Computed values

At the GGA-PBEsol level, In2GaAlS5O (space group Cm) (-3.6% uniaxial strain along [010]) shows a conduction-band effective mass of 0.19 m_e.
According to DFT-LDA, ordered GeS0.5Se0.25Te0.25 (space group Pm) (remark: doubtful) has a conduction-band effective mass of 0.43 m_e.